| compound | case | functional | remark | result |
|---|---|---|---|---|
| CoCp2 adsorbed on Mo(110), with half a layer of O in threefold hollows (2×1) | coverage 0.89 per nm², intact | r2SCAN+rVV10 | - | adsorbate net charge from Bader analysis 0.50 e; change in work function on adsorption (ΔΦ) -2.22 eV; absolute value of the Hirshfeld magnetic moment on the adsorbate 0.34 μB |
| CH3C(CH)CC(CH)CH3 adsorbed on Ru(10-11) | - | rev-vdW-DF2 | - | q_ads (Bader) -0.99 e; adsorption-induced work function change at a coverage of one adsorbate per 0.93 nm² -0.97 eV; maximum harmonic vibrational wavenumber of the adsorbate 3041 cm-1 |
| SiH2I2 on an amorphous SiO2 surface with an Si-CH3 density of 4.1 nm⁻² | coverage 0.69 per nm², intact | r2SCAN+rVV10 | one small patch, and a learned potential made the glass | adsorbate net charge from Bader analysis 0.03 e; adsorption-induced vacuum level shift 0.18 eV |
| CF3COOH/hydroxylated m-HfO2(-111), OH density 2.3 nm⁻² terminal and 2.3 nm⁻² bridging | coverage 0.76 per nm², intact | r2SCAN+rVV10 | at best metastable, as a reacted form is lower in r2SCAN+rVV10; a bond of the surface opens | adsorbate net charge from Bader analysis -0.21 e; adsorption-induced vacuum level shift 0.40 eV |